Simulation summary

| compound | symmetry | case | method | remark | result |
|---|---|---|---|---|---|
| TiSi | Pnma, no. 62 | Sbᵢ diffusion, axes b < c < a | RPBE on r2SCAN geometries | not checked against measurements | migration energy along [100] 2.02 eV; Em (3D) 2.82 eV; solution energy at the highest saddle point, relative to bulk Sb 7.61 eV; E_int − E_min, with E_int for the true interstitial and E_min for the lowest-energy form, on a host site 2.23 eV; direct interstitial hopping barrier (no intermediate substitutional configuration) 0.60 eV |
| IrSi | Pnma, no. 62 | vacancy-mediated Co diffusion, on Ir's site, paired with a vacancy of Ir, axes b < a < c | optB86b-vdW on r2SCAN geometries | not checked against measurements; activation energies built on it missed their lab check | migration energy along [010] 2.57 eV; upper bound on the migration barrier within the (100) plane 2.73 eV; upper-bound activation energy for migration in three dimensions 2.96 eV; peak energy of the highest impurity–vacancy exchange step, measured from the most strongly bound impurity–vacancy pair 2.57 eV |
| MoP | P-6m2, no. 187 | vacancy-mediated Cd diffusion, on P's site, paired with a vacancy of P | RPBE on r2SCAN geometries | not checked against measurements; activation energies built on it missed their lab check | Em in the (001) plane 1.71 eV; upper-bound activation energy for migration in three dimensions 4.08 eV; peak energy of the highest impurity–vacancy exchange step, measured from the most strongly bound impurity–vacancy pair 1.63 eV |
| diffusion of the substitutional Ag–Al-vacancy pair along the Σ3 (111)[1-10] STGB of CsCl-type IrAl | - | - | RPBE | not checked against measurements | migration barrier along [1-10] 1.72 eV; migration barrier along [11-2] 1.72 eV; lowest-direction migration energy relative to bulk -0.75 eV; migration barrier in the easiest direction minus the bulk's, plus the segregation energy 0.17 eV |
| RuSi | Pm-3m | Nb migration by the interstitial mechanism | r2SCAN | not checked against measurements; a lower path may be missing | Em in the (100) plane 2.44 eV; Em (3D) 2.48 eV; solution energy at the highest saddle point, relative to bulk Nb 9.52 eV; direct interstitial hopping barrier (no intermediate substitutional configuration) 1.45 eV |
| TaSi₂ | P6₂22, no. 180 | Sbᵢ diffusion | optB86b-vdW on r2SCAN geometries | not checked against measurements | migration energy along [001] 2.38 eV; Em (3D) 2.85 eV; solution energy at the highest saddle point, relative to bulk Sb 8.01 eV |
| WC | P-6m2, no. 187 | vacancy-mediated Ir diffusion, on W's site, paired with a vacancy of W | r2SCAN | not checked against measurements; activation energies built on it missed their lab check | Em in the (001) plane 4.29 eV; upper-bound activation energy for migration in three dimensions 4.44 eV; peak energy of the highest impurity–vacancy exchange step, measured from the most strongly bound impurity–vacancy pair 4.29 eV |
| Nb₂N | P-31m, no. 162 | vacancy-mediated Zn diffusion, on Nb's site, paired with a vacancy of Nb | PBEsol on r2SCAN geometries | not checked against measurements; activation energies built on it missed their lab check | Em in the (001) plane 3.10 eV; upper-bound activation energy for migration in three dimensions 3.35 eV; peak energy of the highest impurity–vacancy exchange step, measured from the most strongly bound impurity–vacancy pair 0.50 eV |
| ZrC | Fm-3m, no. 225 | Reᵢ diffusion | r2SCAN | not checked against measurements | Em (3D) 0.56 eV; solution energy at the highest saddle point, relative to bulk Re 9.19 eV |
| diffusion of the pair of substitutional Si and a vacancy on Al sites along the (101)[010] symmetric tilt grain boundary in θ-CuAl2 | - | - | r2SCAN | not checked against measurements; a lower structure of the clean boundary exists | migration barrier along [010] 0.85 eV; migration barrier along [-101] 0.85 eV; lowest-direction migration energy relative to bulk 0.10 eV; migration barrier in the easiest direction minus the bulk's, plus the segregation energy -0.42 eV |
| Ni₂Si | Pnma, no. 62 | Agᵢ diffusion, axes b < a < c | RPBE on r2SCAN geometries | not checked against measurements; the whole cell distorts, so it may depend on the cell's size | migration energy along [010] 1.30 eV; Em in the (100) plane 1.55 eV; Em (3D) 1.60 eV; solution energy at the highest saddle point, relative to bulk Ag 5.57 eV |
| diffusion of the W vacancy along the (112)[1-10] symmetric tilt grain boundary in C11b WSi2 | - | - | RPBE | not checked against measurements; may depend on the cell's width | migration barrier along [11-1] 3.52 eV; lowest-direction migration energy relative to bulk -2.23 eV; migration barrier in the easiest direction minus the bulk's, plus the segregation energy -2.97 eV |
| HfB₂ | P6/mmm, no. 191 | Beᵢ diffusion | r2SCAN | not checked against measurements | Em in the (001) plane 1.54 eV; upper-bound activation energy for migration in three dimensions 1.76 eV; E_int − E_min, with E_int for the true interstitial and E_min for the lowest-energy form, on a host site 0.37 eV; direct interstitial hopping barrier (no intermediate substitutional configuration) 1.17 eV |
| body-centered cubic Nb | - | diffusion of Nb-site Pd via Nb vacancies, path: the lowest for long-range travel | r2SCAN | an unconfirmed saddle | Em 1.13 eV |
| NbSi₂ | P6₂22, no. 180 | vacancy-mediated Pt diffusion, on Si's site, paired with a vacancy of Si | PBEsol on r2SCAN geometries | not checked against measurements; activation energies built on it missed their lab check | migration energy along [001] 0.91 eV; upper-bound activation energy for migration in three dimensions 1.07 eV; peak energy of the highest impurity–vacancy exchange step, measured from the most strongly bound impurity–vacancy pair 0.79 eV |
| θ-Al₂O₃ | - | Zrᵢ diffusion, path: the lowest for long-range travel along one line, charge +2 | HSE06 | not checked against measurements | Em 1.77 eV |